Calculated properties

MACE-MPA-0 (machine-learned potential) run on Rh3Si2 (P-3m1), under biaxial strain of -3% in the (10-10) plane finished: cell volume per atom = 13.7 Å^3/atom